First-principles data

1. Hf(NEtMe)4 adsorbed on α-cristobalite SiO2(101) with 4.9 Si-CH3 per nm², coverage 0.61 per nm², intact: rev-vdW-DF2//r²SCAN+rVV10 (remark: not checked against measurements) adsorption energy (negative if bound) -0.57 eV